When Ba2NdAlO5 [P21] is calculated with r2SCAN meta-GGA, the Ba 5p electron count per atom (filled states) is 5.9, the barium 5p band centre (filled states only, valence band top at zero) is -10.78 eV, the Nd 5d electron count per atom (filled states) is 1.4, the neodymium 5d band centre (filled states only, valence band top at zero) is -1.94 eV, the Al 3p electron count per atom (filled states) is 0.8 and the aluminum 3p band centre (filled states only, valence band top at zero) is -2.46 eV.
We ran r2SCAN meta-GGA on intermetallic Ag2Au8Bi [C2/m] and found that its Ag 4d electron count per atom (filled states) is 9.9, its barycentre of the filled part of the Ag 4d band referenced to the Fermi energy is -4.33 eV, its Au 5d electron count per atom (filled states) is 9.7, its barycentre of the filled part of the Au 5d band referenced to the Fermi energy is -4.30 eV, its Bi 6s electron count per atom (filled states) is 1.9 and its barycentre of the filled part of the Bi 6s band referenced to the Fermi energy is -11.02 eV.
We ran r2SCAN+rVV10 on thallium gallium iodide (TlGa4I5) [Immm] and found that its I 5p electron count per atom (filled states) is 5.1 and its iodine 5p band centre (filled states only, valence band top at zero) is -2.65 eV.
We ran r2SCAN meta-GGA on intermetallic RbAu5 [P6/mmm] and found that its Rb 4p electron count per atom (filled states) is 6.0, its barycentre of the filled part of the Rb 4p band referenced to the Fermi energy is -11.61 eV, its Au 5d electron count per atom (filled states) is 9.8 and its barycentre of the filled part of the Au 5d band referenced to the Fermi energy is -4.27 eV.
We ran r2SCAN+rVV10 on potassium mercury zinc selenide (K2HgZn2Se4) [C2/m] and found that its K 3p electron count per atom (filled states) is 6.0, its potassium 3p band centre (filled states only, valence band top at zero) is -14.21 eV, its Hg 5d electron count per atom (filled states) is 10, its mercury 5d band centre (filled states only, valence band top at zero) is -6.81 eV, its Zn 3d electron count per atom (filled states) is 10 and its zinc 3d band centre (filled states only, valence band top at zero) is -6.96 eV.
When intermetallic W2RhPt5 [Amm2] is calculated with r2SCAN meta-GGA, the W 5d electron count per atom (filled states) is 4.8, the barycentre of the filled part of the W 5d band referenced to the Fermi energy is -3.76 eV, the Rh 4d electron count per atom (filled states) is 8.3, the barycentre of the filled part of the Rh 4d band referenced to the Fermi energy is -3.00 eV, the Pt 5d electron count per atom (filled states) is 8.9 and the barycentre of the filled part of the Pt 5d band referenced to the Fermi energy is -4.24 eV.
When Cs2SeBr2Cl4 [I4/mmm] is calculated with r2SCAN+rVV10, the Cs 5p electron count per atom (filled states) is 6.0, the cesium 5p band centre (filled states only, valence band top at zero) is -6.30 eV, the Se 4p electron count per atom (filled states) is 3.1, the Br 4p electron count per atom (filled states) is 5.4, the bromine 4p band centre (filled states only, valence band top at zero) is -1.10 eV and the Cl 3p electron count per atom (filled states) is 5.4.
We ran r2SCAN meta-GGA on titanium tin selenide (Ti5Sn3Se) [P63/mcm] and found that its Se 4p electron count per atom (filled states) is 4.4 and its barycentre of the filled part of the Se 4p band referenced to the Fermi energy is -5.56 eV.
We ran r2SCAN+rVV10 on rubidium protactinium uranium sulfide (Rb4PaU3S12) [Im-3m] and found that its U 5f electron count per atom (filled states) is 2.9, its uranium 5f band centre (filled states only, valence band top at zero) is -1.07 eV, its S 3p electron count per atom (filled states) is 4.5 and its sulfur 3p band centre (filled states only, valence band top at zero) is -2.03 eV.
When thallium lead tin fluoride (Tl2PbSnF6) [P1] is calculated with r2SCAN meta-GGA, the Pb 6p electron count per atom (filled states) is 0.8, the lead 6p band centre (filled states only, valence band top at zero) is -3.86 eV, the Sn 5s electron count per atom (filled states) is 1.6, the tin 5s band centre (filled states only, valence band top at zero) is -3.29 eV, the Sn 5p electron count per atom (filled states) is 0.9 and the tin 5p band centre (filled states only, valence band top at zero) is -3.38 eV.
When V3W4Mo [P4/mmm] is calculated with r2SCAN meta-GGA, the V 3d electron count per atom (filled states) is 3.9, the barycentre of the filled part of the V 3d band referenced to the Fermi energy is -1.67 eV, the W 5d electron count per atom (filled states) is 5.0, the barycentre of the filled part of the W 5d band referenced to the Fermi energy is -2.36 eV, the Mo 4d electron count per atom (filled states) is 5.3 and the barycentre of the filled part of the Mo 4d band referenced to the Fermi energy is -2.80 eV.
We ran r2SCAN+U on rubidium uranium oxide (RbU2O6) [Imma] and found that its O 2p electron count per atom (filled states) is 4.6 and its oxygen 2p band centre (filled states only, valence band top at zero) is -2.92 eV.
When Ba6PoO8 [Fm-3m] is calculated with r2SCAN meta-GGA, the Ba 5p electron count per atom (filled states) is 5.8, the barium 5p band centre (filled states only, valence band top at zero) is -11.65 eV, the Po 6p electron count per atom (filled states) is 1.8, the polonium 6p band centre (filled states only, valence band top at zero) is -4.13 eV, the O 2p electron count per atom (filled states) is 5.3 and the oxygen 2p band centre (filled states only, valence band top at zero) is -1.76 eV.
We ran r2SCAN+rVV10 on C4H5AgN2 [P21/c] and found that its H 1s electron count per atom (filled states) is 0.6 and its hydrogen 1s band centre (filled states only, valence band top at zero) is -5.75 eV.
We ran r2SCAN+rVV10 on C14H18ClCuN4S2 [P-1] and found that its N 2p electron count per atom (filled states) is 3.6, its nitrogen 2p band centre (filled states only, valence band top at zero) is -6.29 eV, its H 1s electron count per atom (filled states) is 0.6, its hydrogen 1s band centre (filled states only, valence band top at zero) is -7.10 eV, its Cu 3d electron count per atom (filled states) is 9.7 and its copper 3d band centre (filled states only, valence band top at zero) is -1.02 eV.
We ran r2SCAN+rVV10 on cesium iridium bromide (Cs3IrBr7) [P4/mbm] and found that its Cs 5p electron count per atom (filled states) is 6.0, its cesium 5p band centre (filled states only, valence band top at zero) is -6.92 eV, its Ir 5d electron count per atom (filled states) is 7.3, its iridium 5d band centre (filled states only, valence band top at zero) is -2.78 eV, its Br 4p electron count per atom (filled states) is 5.5 and its bromine 4p band centre (filled states only, valence band top at zero) is -1.68 eV.
We ran r2SCAN meta-GGA on sodium lithium thallium fluoride (NaLiTlF5) [C2/c] and found that its Tl 6s electron count per atom (filled states) is 0.6, its thallium 6s band centre (filled states only, valence band top at zero) is -4.40 eV, its Tl 6p electron count per atom (filled states) is 0.5, its thallium 6p band centre (filled states only, valence band top at zero) is -2.26 eV, its F 2p electron count per atom (filled states) is 5.7 and its fluorine 2p band centre (filled states only, valence band top at zero) is -1.28 eV.
We ran r2SCAN meta-GGA on intermetallic FePd5Cu2 [Fmm2] and found that its Fe 3d electron count per atom (filled states) is 6.3, its barycentre of the filled part of the Fe 3d band referenced to the Fermi energy is -4.02 eV, its Pd 4d electron count per atom (filled states) is 9.4, its barycentre of the filled part of the Pd 4d band referenced to the Fermi energy is -2.84 eV, its Cu 3d electron count per atom (filled states) is 9.8 and its barycentre of the filled part of the Cu 3d band referenced to the Fermi energy is -2.17 eV.
We ran r2SCAN+rVV10 on cesium palladium thorium sulfide (Cs2Pd3ThS6) [Fmmm] and found that its Cs 5p electron count per atom (filled states) is 6.0, its cesium 5p band centre (filled states only, valence band top at zero) is -7.75 eV, its Pd 4d electron count per atom (filled states) is 8.9, its palladium 4d band centre (filled states only, valence band top at zero) is -2.46 eV, its Th 6d electron count per atom (filled states) is 2.4 and its Th 5f electron count per atom (filled states) is 0.6.
When RbNaTcF6 [P-31c] is calculated with r2SCAN meta-GGA, the Rb 4p electron count per atom (filled states) is 6.0, the rubidium 4p band centre (filled states only, valence band top at zero) is -8.79 eV, the Tc 4d electron count per atom (filled states) is 4.5, the technetium 4d band centre (filled states only, valence band top at zero) is -3.21 eV, the F 2p electron count per atom (filled states) is 5.6 and the fluorine 2p band centre (filled states only, valence band top at zero) is -3.95 eV.
We ran r2SCAN+U on hexagonal lutetium manganite [P63cm] and found that its Lu 5d electron count per atom (filled states) is 1.2, its lutetium 5d band centre (filled states only, valence band top at zero) is -3.50 eV, its Lu 4f electron count per atom (filled states) is 14, its lutetium 4f band centre (filled states only, valence band top at zero) is -2.08 eV, its Mn 3d electron count per atom (filled states) is 4.9 and its manganese 3d band centre (filled states only, valence band top at zero) is -3.22 eV.
When intermetallic La2Pd3Ga9 [C2/c] is calculated with r2SCAN meta-GGA, the La 5d electron count per atom (filled states) is 2.4, the barycentre of the filled part of the La 5d band referenced to the Fermi energy is -3.02 eV, the La 4f electron count per atom (filled states) is 0.2, the barycentre of the filled part of the La 4f band referenced to the Fermi energy is -1.94 eV, the Pd 4d electron count per atom (filled states) is 9.2 and the barycentre of the filled part of the Pd 4d band referenced to the Fermi energy is -4.05 eV.
We ran r2SCAN+rVV10 on C24H30CdN4O10S2 [C2] and found that its C 2p electron count per atom (filled states) is 2.7, its carbon 2p band centre (filled states only, valence band top at zero) is -4.41 eV, its O 2p electron count per atom (filled states) is 4.8, its oxygen 2p band centre (filled states only, valence band top at zero) is -3.12 eV, its S 3p electron count per atom (filled states) is 1.5 and its sulfur 3p band centre (filled states only, valence band top at zero) is -6.79 eV.
When intermetallic ScRh4CuGa2 [P4/mmm] is calculated with r2SCAN meta-GGA, the Sc 3d electron count per atom (filled states) is 1.8, the barycentre of the filled part of the Sc 3d band referenced to the Fermi energy is -2.74 eV, the Rh 4d electron count per atom (filled states) is 8.4, the barycentre of the filled part of the Rh 4d band referenced to the Fermi energy is -2.45 eV, the Cu 3d electron count per atom (filled states) is 9.7 and the barycentre of the filled part of the Cu 3d band referenced to the Fermi energy is -2.42 eV.